DFT results

luzonite Ga0.75Al0.25As, gallium-site tantalum (TaGa), ordered phase of the alloy by DD-RSH-CAM => lowest stable defect charge state 0.00 e